{"formula": "zinc-blende SiC (3C, F-43m) with 3.7% Sb substitution on the Si sublattice (1.8×10²¹ dopants/cm³)", "case": "without spin-orbit coupling, periodic arrangement of neutral dopant atoms, undoped bulk r2SCAN cell dimensions", "xc": "HSE06 on r2SCAN geometries", "remark": "this method missed its lab check", "theoretical change in the band gap on doping (between the host-like band edges) [eV]": -0.094}
{"formula": "B-doped wurtzite Al0.67Sc0.33N with B on 16.7% of cation sites", "case": "(0001) film with ε_xx = ε_yy = +1% in the film plane, one Al24Sc16B8N48 SQS supercell, all dipoles reversed together via the layered hexagonal structure", "xc": "r2SCAN+rVV10", "remark": "not checked against measurements", "switching barrier [meV per formula unit]": 220.9, "energy of the reversed state relative to the start, with the dopants left in place [meV per formula unit]": 62.0}
{"formula": "the gas-phase dissociative electron attachment e⁻ + SiCl2BrI → SiClBrI⁻ + Cl", "xc": "B2GP-PLYP-D3(BJ)//ωB97X-D3(BJ)", "remark": "not checked against measurements", "thermochemical threshold energy at 0 K [eV]": 1.36}
{"formula": "adsorbate-free CoSi2(111) cut to expose an intact Si-Co-Si sandwich layer", "case": "C atom (in C4H12NSi; bonded to 3 H and C; one of 2 alike) of reacted SiH3(NEt2) (split into C4H12NSi (on Co and Si) and H (on Co and Si)), areal coverage of 0.91 per square nanometer", "xc": "RPBE ΔSCF on r2SCAN+rVV10 geometries", "remark": "its lab check passed, but had no case like this; other products may be lower", "core-level C 1s binding energy (from the Fermi level, calibrated to one measured line) [eV]": 284.74}